Simulation summary

r2SCAN run on orthorhombic GaIn₃As₃Sb (space group Pmm2), Si substituting for As (next to 2 Ga and 2 In), 1 of 12 replaced (remark: doubtful) finished: energy of substitution = 1.43 eV